{"formula": "SbOF3", "sg": "P4_2/mnm", "xc": "r2SCAN+rVV10", "volume per atom [Å^3/atom]": 13}